[optB88-vdW//rev-vdW-DF2] the reaction Ni(dmap)* + O* → Ni(CH3N(CH2)CH2CH(CH3)O)* + OH* on Ni(111), dmap: 1-dimethylamino-2-propoxide (remark: this method puts whole depositions too far uphill): reaction energy with each species adsorbed separately = 0.30 eV
[rev-vdW-DF2] Ta(NH3)F5(ads) → TaF5(ads) + NH3(ads) on ε-TaN(10-11) (N termination) (remark: this method puts whole depositions too far uphill): reaction energy with each species adsorbed separately = -0.51 eV
[r2SCAN+rVV10//rev-vdW-DF2] SiH2I2* dissociation to SiH2I* + I* at the (111) surface of copper (remark: not checked against measurements; an adsorbate has partly split): reaction energy with each species adsorbed separately = -0.14 eV
[RPBE//rev-vdW-DF2] reaction Ru(acac)2(CO)2* + H* → Ru(acac)(CO)2* + Hacac* on Ru/Si-terminated CsCl-type RuSi(110), Hacac: acetylacetone (enol), acac: acetylacetonate (remark: this method puts whole depositions too far uphill): reaction energy with each species adsorbed separately = -0.83 eV